formula, space group, case, theory, energy in PBEsol above the mixture of its competing phases [meV per atom]
orthorhombic S1 Ti3, "Cmcm, #63", compare: mixture, PBEsol against the same mixture relaxed again, -16